Calculations on a neutral Al atom on Ga's site in clean GaAs(001)-c(4×4)β, strained by −3.0% in its plane (lateral cell area of 1.20 nm²) with RPBE//r²SCAN+rVV10 (remark: r2SCAN+rVV10 missed its lab check) yield a segregation energy from the ninth to the third atomic layer (negative if favorable) of 0.06 eV, a ΔE_seg, 9th → 5th atomic layer (< 0 if favourable) of 0.00 eV and a segregation energy from the ninth to the seventh atomic layer (negative if favorable) of 0.00 eV.